## Al2S3 (space group Cc), -1.5% biaxial strain in the (001) plane
GGA-PBEsol results
hole effective mass (harmonic mean over directions): 1.345 mₑ
E_strain: 2.343 meV per atom
average in-plane stress (σxx + σyy)/2 (tensile > 0): -1.173 GPa

## CeNi4Cd (space group F-43m), -1.5% uniaxial strain along [001]
PET-OMat-S (machine-learned potential) results
frequency of the lowest Γ-point optical mode (negative values denote imaginary frequencies): 105.1 cm⁻¹